Compound	Symmetry	Functional	Result	measured
monoclinic ZrPbSi₂O₈	No. 12	r2SCAN+rVV10	calculated density 5.97 g/cm3; cohesion energy 6.16 eV atom⁻¹	-
orthorhombic BaSbO₂I	No. 63	r2SCAN+rVV10	calculated density 5.75 g/cm3; signed distance to the hull of all other phases (positive above) -63 meV per atom; cohesion energy 4.54 eV atom⁻¹	-
orthorhombic Al₃ThLa	No. 63	DFT-r2SCAN	calculated density 5.79 g/cm3; cohesion energy 4.59 eV atom⁻¹	-
Nd3AlTi3O12	P1	DFT-r2SCAN	calculated density 5.88 g/cm3; signed distance to the hull of all other phases (positive above) 50 meV per atom	-
Pd2PtSn3	P63/mcm	DFT-r2SCAN	calculated density 10.48 g/cm3; signed distance to the hull of all other phases (positive above) 7 meV per atom; cohesion energy 4.47 eV atom⁻¹; N(EF) 0.36 per eV per atom	-
hexagonal Ga₂Ir₃La	No. 191	DFT-r2SCAN	calculated density 13.40 g/cm3; cohesion energy 5.91 eV atom⁻¹; N(EF) 0.56 per eV per atom	-
trigonal BeZnS₂	No. 156	DFT-r2SCAN	calculated density 3.38 g/cm3; signed distance to the hull of all other phases (positive above) 54 meV per atom; cohesion energy 3.84 eV atom⁻¹	-
KBi2CuS4	P2/m	DFT-r2SCAN	calculated density 5.39 g/cm3; signed distance to the hull of all other phases (positive above) 25 meV per atom; cohesion energy 3.26 eV atom⁻¹	-
C15 Pt₂La	No. 227	DFT-PBE	calculated density 14.45 g/cm3; signed distance to the hull of all other phases (positive above) 2 meV per atom; cohesion energy 6.17 eV atom⁻¹; N(EF) 0.31 per eV per atom	-
BaSi2	P4332	DFT-PBE	calculated density 4.18 g/cm3; signed distance to the hull of all other phases (positive above) 7 meV per atom; cohesion energy 4.04 eV atom⁻¹; N(EF) 0.05 per eV per atom	BaSi2 (orthorhombic BaSi2 type, Pnma): density = 3.68 g/cm³
orthorhombic MnLiO₂	-	r2SCAN+U	calculated density 4.23 g/cm3; signed distance to the hull of all other phases (positive above) 10 meV per atom	density = 4.2 g/cm³ (orthorhombic)
tetragonal CuLaBaO₄	No. 107	DFT-r2SCAN	calculated density 6.83 g/cm3; signed distance to the hull of all other phases (positive above) 21 meV per atom; cohesion energy 5.46 eV atom⁻¹	-
CsZrSnF7	P-1	DFT-r2SCAN	calculated density 4.38 g/cm3; cohesion energy 4.96 eV atom⁻¹	-
tetragonal CuTbSb₂	No. 129	DFT-r2SCAN	calculated density 8.46 g/cm3; signed distance to the hull of all other phases (positive above) -2 meV per atom; N(EF) 0.30 per eV per atom	-
hexagonal PtLaP	No. 187	DFT-r2SCAN	calculated density 9.53 g/cm3; signed distance to the hull of all other phases (positive above) 6 meV per atom; cohesion energy 5.88 eV atom⁻¹; N(EF) 0.39 per eV per atom	-
tetragonal Ba₃ClF₅	No. 123	DFT-r2SCAN	calculated density 4.68 g/cm3; cohesion energy 5.15 eV atom⁻¹	-
RbNaThF6	P-3	DFT-r2SCAN	calculated density 5.30 g/cm3; signed distance to the hull of all other phases (positive above) -9 meV per atom; cohesion energy 5.31 eV atom⁻¹	-
KAlTe2	I4/mcm	r2SCAN+rVV10	calculated density 4.19 g/cm3; signed distance to the hull of all other phases (positive above) -84 meV per atom; cohesion energy 3.36 eV atom⁻¹	-
trigonal CaAs₂O₆	No. 162	DFT-r2SCAN	calculated density 4.59 g/cm3; signed distance to the hull of all other phases (positive above) -78 meV per atom; cohesion energy 4.70 eV atom⁻¹	-
tetragonal Ni₂YSi₂	No. 139	DFT-r2SCAN	calculated density 5.89 g/cm3; signed distance to the hull of all other phases (positive above) -69 meV per atom; cohesion energy 5.43 eV atom⁻¹; N(EF) 0.58 per eV per atom	-
TaO(AsO4)	P4/n	DFT-PBEsol	calculated density 6.40 g/cm3	-
Ta2NbBi	P4/mmm	r2SCAN+rVV10	calculated density 12.65 g/cm3; signed distance to the hull of all other phases (positive above) 41 meV per atom; cohesion energy 6.48 eV atom⁻¹; N(EF) 0.93 per eV per atom	-
orthorhombic Ni₄SmSi	No. 65	DFT-r2SCAN	calculated density 8.43 g/cm3; signed distance to the hull of all other phases (positive above) -52 meV per atom; N(EF) 0.63 per eV per atom	-
tetragonal Ru₃NaCsAs₃	No. 99	r2SCAN+rVV10	calculated density 6.38 g/cm3; signed distance to the hull of all other phases (positive above) 33 meV per atom; cohesion energy 4.34 eV atom⁻¹; N(EF) 0.33 per eV per atom	-